Computed values

We ran DFT-PBEsol on AgScBaSe3 in Cmcm and found that its ΔHf is -1.46 eV/atom.
When cubic Laves phase Pt2Sr is calculated with DFT-PBEsol, the compression modulus is 137 GPa.
When BaAuIn in P-6m2 is calculated with DFT-PBEsol, the C13 is 30.62 GPa, the C33 is 37.06 GPa, the C44 is 16.86 GPa, the direction-averaged Drude plasma frequency is 4.612 eV, the Drude ħω_p (ab-plane component) is 4.768 eV and the Drude plasma energy ħω_p along the c axis is 4.285 eV.
We ran WC on Sr2OIBr in Ima2 and found that its atomic volume is 28.8 Å3/atom.
When MgBa5 in P-62m is calculated with MACE-MPA-0 (machine-learned potential), the lowest q = 0 optical phonon frequency ν_opt (minus sign if imaginary) is -33.82 cm⁻¹.
When Ca2SnGeS4 in P2/m is calculated with B3LYP, the Debye temperature derived from elastic moduli is 368.8 K.
We ran DFT-PBEsol on InPdLi2 in F-43m and found that its density of states within about 0.2 eV of the Fermi energy is 0.367 states/eV per atom, its mean Fermi velocity ⟨vF⟩ is 8.931 10⁵ m/s, its direction-averaged Drude plasma frequency is 7.233 eV and its ρ0λ averaged over transport directions is 8.881 10⁻¹⁶ Ω m².
We ran DFT-HSE06 on Mo2LaSi2C in P4/mmm (remark: without LO-TO splitting) and found that its ω_max(Γ) is 524 cm⁻¹.
We ran DFT (LDA) on rock-salt ScN in Fm-3m (+3% uniaxial strain along [111]) and found that its lowest q = 0 optical phonon frequency ν_opt (minus sign if imaginary) is 292.1 cm⁻¹.
When CdHgZn6Se8 in P3m1 is calculated with DFT-HSE06, the theoretical electronic band gap is 1.25 eV.
We ran DFT-HSE06 on lonsdaleite silicon (-1% [0001] uniaxial strain) and found that its theoretical Eg^dir is 1.617 eV. Measurements on unstrained Si (phase not stated) find a smallest direct gap of 3.4 eV (4 K).
When CsRbPb2I6 in Pmn21 is calculated with PBEsol+D3, the harmonic average of the effective mass of holes over crystal directions is 0.772 m₀.
When ZrScN2 in P4/mmm is calculated with HISS (remark: without LO-TO splitting), the ω_max(Γ) is 539 cm⁻¹.
We ran DFT-r2SCAN on Na3In3Se4S2 in C2/m and found that its maximum phonon frequency at Γ (simulation cell) is 252.6 cm⁻¹ and its energy of mixing ΔE_mix (reference states: NaInSe2 and NaInS2, both in space group P-3m1) is 5.811 meV atom⁻¹.
When CuAu5 in P-62m (at the lattice parameters of Au5Ag) is calculated with HSEsol, the density of states within about 0.2 eV of the Fermi energy is 0.252 states/eV per atom.
We ran HISS on ordered Sc0.5Ga0.5N in Pmm2 and found that its theoretical Eg^dir is 3.143 eV.
We ran vdW-DF3-opt2 on GaScY2N4 in Pmmm and found that its lowest q = 0 optical phonon frequency ν_opt (minus sign if imaginary) is -208.6 cm⁻¹.
We ran PET-OMat-S (machine-learned potential) on Zr2RuN3 in P-3m1 (remark: without LO-TO splitting) and found that its ω_max(Γ) is 530 cm⁻¹.
When Zn2GeSiP4 in I-42m is calculated with PET-OMat-S (machine-learned potential), the G_Hill is 53.92 GPa, the VRH Young's modulus is 131.3 GPa, the C11 is 124.7 GPa, the C12 is 52.91 GPa, the C13 is 52.56 GPa and the C33 is 131.8 GPa.
When ordered MgS0.5Se0.5 in P-4m2 (-1.2% [001] uniaxial strain) is calculated with DD-PBE0, the theoretical electronic band gap is 4.38 eV.
When ZnK2O2 in I4/mmm is calculated with DFT-PBEsol, the atomic volume is 19.6 Å3/atom.
We ran HISS on NaKRbP in P63mc and found that its theoretical electronic band gap is 1.18 eV.
When AuIrBa2N in P4/mmm is calculated with WC, the density of states within about 0.2 eV of the Fermi energy is 0.402 states/eV per atom.
When Al2Cu2SeSTe2 in C2 (+3% [010] uniaxial strain) is calculated with DFT-HSE06, the theoretical Eg^dir is 1.781 eV.
We ran DFT-PBEsol on Pt2Ge2TeS in P21 (5 GPa) and found that its theoretical electronic band gap is 0.31 eV.
We ran DFT-PBEsol on CoNi2In3 in P4/mmm and found that its theoretical electronic band gap is 0.00 eV.
When Rh3Cu in P4/mmm is calculated with DFT-PBEsol, the Debye temperature derived from elastic moduli is 465.0 K.
We ran SCAN+rVV10 on PtIrScMg in F-43m and found that its ΔHf is -1.05 eV/atom.
When AlLaLi2O4 in I-42m is calculated with r²SCAN+D3(BJ)-ATM, the lowest q = 0 optical phonon frequency ν_opt (minus sign if imaginary) is 185.2 cm⁻¹, the ⟨ε∞⟩ is 3.543, the long-wavelength index of refraction (isotropic average) is 1.882 and the signed birefringence (nε − nω) is 0.039.
When 2H-tantalum disulfide in P63/mmc is calculated with rVV10, the density of states within about 0.2 eV of the Fermi energy is 0.828 states/eV per atom.
We ran DD-RSH-CAM on rock-salt magnesium selenide and found that its theoretical Eg^dir is 3.797 eV. Experimentally, MgSe (zinc blende, F-43m) has a band gap of 4.05 eV (300 K).
When Bi2SrO4 in C2/m (+1.5% (100) biaxial strain) is calculated with HSE06+D3(BJ), the theoretical Eg^dir is 3.794 eV, the strain energy per atom is 2.342 meV atom⁻¹ and the average in-plane stress (σxx + σyy)/2 (tensile > 0) is 1.429 GPa.